DFT results

r²SCAN gives CdHg2In3Sb3S3 (Cm, No. 8) a mean distance from Cd to its 4 nearest neighbours of 2.690 Å and a mean distance from Hg to its 4 nearest neighbours of 2.754 Å. r²SCAN gives Mg3CdSe4 (Cm, No. 8) a mean distance from Cd to its 4 nearest neighbours of 2.649 Å and a mean distance from Mg to its 4 nearest neighbours of 2.576 Å.